Computed values

At the r2SCAN+rVV10 level, the band of the Si-O stretch of OH bonded to Hf and Si (one mode per cell) at the reacting site after the step O-H* + HfI4 → O-HfI3* + HI on hydroxylated α-cristobalite SiO<sub>2</sub>(101) (single silanols, 4.9 OH/nm²) (1.6 nm² cell) (remark: such values missed their lab check in r2SCAN+rVV10; the product may have lower forms; less sure, as it couples to atoms that were held) shows a wave number (harmonic) of 817 cm-1 and a harmonic wavenumber ν̃ of the deuterated analogue (D instead of H) of 803 cm-1.